compound; space group; method; states at the Fermi level [per eV per atom]
Ca-Pd-Al compound CaPdAl2; Pnma; r²SCAN; 0.33